First-principles data

triclinic Mn16SnSi15O48 in #1 by r2SCAN+U => net magnetic moment 0.0 μB per atom
orthorhombic NbAsO4 in #52 by HSE06 => net magnetic moment 0.0 μB per atom
ScNi3 in Pm-3m by r²SCAN => net magnetic moment 0.2 μB per atom
monoclinic Ca3SnV4(PO4)8 in #8 by r2SCAN+U => net magnetic moment 0.0 μB per atom
rhombohedral ordered MgSe0.5S0.5 in #166 by HSE06 => net magnetic moment 0.0 μB per atom
orthorhombic Ba4Cu2Si21 in #40 by r²SCAN => net magnetic moment 0.0 μB per atom
triclinic Sr7Ti6Ir2MoO24 in #1 by r²SCAN (remark: the magnetic order is undecided) => net magnetic moment 0.1 μB per atom
AgInSe2 in R-3m by r2SCAN+rVV10 => net magnetic moment 0.0 μB per atom
orthorhombic Hf3Co in #63 by PBEsol => net magnetic moment 0.0 μB per atom
orthorhombic Nb3AlC in #63 by r²SCAN => net magnetic moment 0.0 μB per atom
Hg8Cd3RhTe8S4 in Cm by r2SCAN+rVV10 => net magnetic moment 0.0 μB per atom
monoclinic Cd3Te2Se in #9 by r2SCAN+rVV10 => net magnetic moment 0.0 μB per atom
Sb2Te3 in C2/m by r2SCAN+D4 => net magnetic moment 0.0 μB per atom
orthorhombic RbSr2As5 in #36 by r2SCAN+rVV10 => net magnetic moment 0.0 μB per atom
monoclinic RuPt15B16 in #8 by r²SCAN => net magnetic moment 0.0 μB per atom
tetragonal YTiP in #129 by r2SCAN+rVV10 => net magnetic moment 0.2 μB per atom